Simulation summary

[r2SCAN+rVV10] SiMe3(NHSiMe3) adsorbed on Si(110), with one H on each top Si atom, molecularly adsorbed at 0.80 per nm²: shortest nonbonded H···Si distance between adsorbate H and surface Si = 3.10 Å